With MACE-MPA-0 (machine-learned potential), we obtain for rhombohedral TaNb2Co8Al [R3m] (remark: without LO-TO splitting) a highest zone-center phonon of 335 cm-1.

Calculations on pyrochlore bismuth pyrostannate [Fd-3m] (+2% equibiaxial strain in (110)) with DFT (r2SCAN) yield an electron effective mass of 0.40 m_e.

With SevenNet-l3i5 (machine-learned potential), we obtain for orthorhombic CdAuGa [Pnma] a bulk modulus of 68 GPa.

Calculations on Ti2Cr2C3N [R-3m] with PBEsol+DMFT yield a largest lasting moment of a d shell in the paramagnet of 0.419 μB, a largest instantaneous moment of a d shell of 1.962 μB and a mass enhancement of the quasiparticles of 1.461.

Calculations on tetragonal GaAl4N2As3 [I-4m2] with hybrid DFT (HSE06) yield a bulk modulus of 106 GPa.

With HSEsol, we obtain for tetragonal Hf3Ru2Ni [I4/mmm] (I4/mmm configuration, 56% heteroatomic pairs) a density of states within about 0.4 eV of the Fermi level of 0.430 states/eV per atom.

With AK13, we obtain for cubic Fr2KAlCl6 [Fm-3m] an electron effective mass of 1.12 m_e.

With PET-OMat-S (machine-learned potential), we obtain for Mg2ZnAs2 [Ibam] a formation energy of -0.41 eV/atom.